Within r²SCAN, Mg substituting for Sb (5-fold site) in a sheet of InSb2S4F (sublattice concentration 1/8) is found to have a calculated maximum gap around the Fermi energy of 1.501 eV and a calculated HOMO-LUMO gap of 0.166 eV.
A neutral Pd vacancy in PdAgS4 [P2/c, #13] (24-atom supercell) was studied in r2SCAN+SOC (remark: doubtful: the cell's symmetry or starting geometry may have kept it from a lower structure), where its near-Fermi-level density of states (DOS, window half-width ≈ 0.4 eV) equals 0.499 states/eV per atom.